Computed values

Sr-Ni-Ga compound SrNi₂Ga₂ (space group P4/nmm), (100) surface plane, t_film = 8.4 Å
functional: PBEsol
density of states within about 0.2 eV of the Fermi level: 0.558 states/eV per atom

scandium zinc nitride Sc₂ZnN (space group Cmcm), (001) surface plane, t_film = 4.4 Å
functional: HSE06
remark: doubtful: it includes the strain energy of another functional's geometry
surface energy: 1.34 J/m²

Mg-Ru-Ga compound Mg₂RuGa (space group P6₃/mmc), (101̄0) surface plane, t_film = 11.2 Å
functional: r²SCAN
density of states within about 0.2 eV of the Fermi level: 0.623 states/eV per atom

Sc2RuNi (space group Fm-3m)
functional: PET-OMat-S (machine-learned potential)
longitudinal speed of sound in a polycrystal: 5.473 km/s
transverse speed of sound in a polycrystal: 2.836 km/s
elastic Debye temperature: 373.4 K